Simulation summary

Q: What does PET-OMat-S (machine-learned potential) give for InScN$_2$ (space group R3m, rhombohedral)?
A: The C$_{44}$ is 36.71 GPa.

Task: estimate the r2SCAN result for Au$_2$AgBi (space group P$\bar{6}$m2, hexagonal).
Answer: DOS near E$_F$ (about ±0.2 eV) 0.399 states/eV per atom and average v$_F$ 8.901 10⁵ m/s

Q: What does PET-MAD-S 1.6 (machine-learned potential) give for Cd$_2$Sb$_2$O$_7$ (space group C2/m, monoclinic)?
A: The G$_{VRH}$ is 28.62 GPa, the E$_{Hill}$ is 77.77 GPa, the Poisson's ratio ν$_H$ in the Hill approximation is 0.358, the aggregate compressional wave velocity V$_P$ is 4.808 km/s, the polycrystalline shear wave velocity is 2.258 km/s and the Θ$_D$ (elastic) is 302.8 K.

Q: What does MACE-MPA-0 (machine-learned potential) give for TiTa$_2$ (space group Fd$\bar{3}$m, cubic) (on the lattice of HfTa2) (remark: without LO-TO splitting)?
A: The highest Γ-point phonon frequency is 171 1/cm.

Task: estimate the BLYP+U result for perovskite RbMnF$_3$ (space group Pm$\bar{3}$m, cubic) (-3% biaxial strain in the (001) plane).
Answer: maximum atom-resolved spin moment 4.617 μB

Task: estimate the r2SCAN result for RbSn$_2$P$_3$O$_{12}$ (space group R$\bar{3}$, rhombohedral) (-0.8% uniaxial strain along [0001]).
Answer: E(ε) − E(0) 0.428 meV atom⁻¹ and applied uniaxial stress (σ > 0 for tension) -1.105 GPa

Task: estimate the SevenNet-l3i5 (machine-learned potential) result for HfZrNb2O8 (space group C222).
Answer: G$_{VRH}$ 26.63 GPa and E$_{Hill}$ 75.92 GPa

Q: What does revTPSS give for Mg$_4$HfSnSi$_2$N$_8$ (space group P1, triclinic)?
A: The cell volume per atom is 12.3 Å³ per atom.